We ran DD-PBE0 on HSE06 geometries on Ir on Si's site in 3C-SiC (F-43m) (3C polytype, charge 0, spin 1/2, about Cs symmetry, nucleus: Ir with 4 C at 1.99 to 2.00 Å, part of the defect and with the most spin) (remark: transition-metal guests' couplings missed their lab check; probably depends on the cell's size; the orbital term is left out, and may be large; the isotropic part lacks core polarization) and found that its axial ¹⁹³Ir hyperfine coupling b (A∥ = a + 2b) is 11.5 MHz.